compound  symmetry  system  theory  electron work function [eV]
Al1 Au1 Ni1 Zr1  P-3m1  (11-20) face, 10.6 Å thick  r²SCAN+rVV10  4.50
Ag2 Pd1 Sc3  P4/mmm  (101) face, 9.5 Å thick  HISS  3.44